First-principles data

formula  space group  method  remark  formation energy [eV per atom]
InGa$_{4}$Al$_{3}$As$_{8}$  Pm  PBE  doubtful: it includes the strain energy of another functional's geometry  -0.4
TiWAl$_{4}$  Amm2  LDA  doubtful: it includes the strain energy of another functional's geometry  -0.2